Calculated properties

r2SCAN run on H_i near the interfaces of ZrO2 with a SiO2 interlayer on Si(001), d = 4.9 Å into a-ZrO2 from the first SiO2/ZrO2 interface (interface 2), 1×O in the +1 state, 3×Zr in the -1 state (remark: one site in one model; one charge is only metastable; the same calculation in HSE06 missed its lab check) finished: E(+1/-1) − EV, with EV of Si = -0.01 eV